First-principles data

Q: What does PBEsol+DMFT give for Mo₃InO₉ (space group P6mm) (uniaxially strained by +2.4% along [0001])?
A: The largest lasting moment of a d shell in the paramagnet is 0.297 μB, the largest instantaneous moment of a d shell is 1.574 μB and the mass enhancement of the quasiparticles is 1.378.

Task: estimate the PBEsol+DMFT result for Y₅CoPd₄ (space group P4/mmm) (at the lattice parameters of Y₅CoAg₄).
Answer: largest lasting moment of a d shell in the paramagnet 0.838 μB, largest instantaneous moment of a d shell 1.645 μB and mass enhancement of the quasiparticles 1.608